Computed values

Calculations on copper substituting for manganese in tetragonal CrMnYSi2 in I-4m2 (1 of 5 replaced) with DFT-r2SCAN yield a near-Fermi-level density of states (DOS, window half-width ≈ 0.4 eV) of 0.395 states/eV per atom, a degree of spin polarisation around EF of -6.93 %, a net spin magnetization integrated over the cell of 2.815 μB and a maximum site-projected spin moment of 3.427 μB.